Computed values

Task: estimate the DFT (LDA) result for ordered W0.25Mo0.75N (P-3m1, #164).
Answer: electronic DOS in a window of about ±0.2 eV centered on the Fermi energy 0.357 states/eV per atom

Q: What does hybrid DFT (HSE06) give for ordered In0.25Al0.75P0.75As0.25 (P3m1, #156)?
A: The cell volume per atom is 22.3 Å³/atom.

Task: estimate the DFT (PBEsol) result for LuInGa2N4 (I-4).
Answer: formation energy from the elements -0.63 eV atom⁻¹

Q: What does AFQMC give for BeS (P4/nmm)?
A: The atomization energy per atom is 4.350 eV atom⁻¹.
Experimentally, BeS (zincblende, F-43m) has a cohesive energy of 200.8 kcal/mol, or 4.354 eV per atom.